Computed values

[PET-OMat-S (machine-learned potential)] triclinic GaAl2Zn3Au3Zr3 (space group P-1, triclinic): shear modulus (Hill average) = 42.41 GPa, Young's modulus (Hill average) = 112.7 GPa, Poisson's ratio (Hill average) = 0.328, longitudinal speed of sound in a polycrystal = 4.230 km/s, transverse speed of sound in a polycrystal = 2.140 km/s, elastic Debye temperature = 274.1 K